Computed values

HSE06 hybrid DFT run on Sr4MgZnSb4 (Cm) (remark: doubtful: it includes the strain energy of another functional's geometry) finished: energy of mixing ΔE_mix (reference states: Sr2MgSb2 and Sr2ZnSb2, both in space group Cmc21) = 2.414 meV atom⁻¹